First-principles data

Within r2SCAN+rVV10, Sn-119 Moessbauer spectrometry of KSnS$_4$ (space group P2$_1$/c) is found to have a mean isomer shift against CaSnO3 or SnO2 of 1.28 mm/s.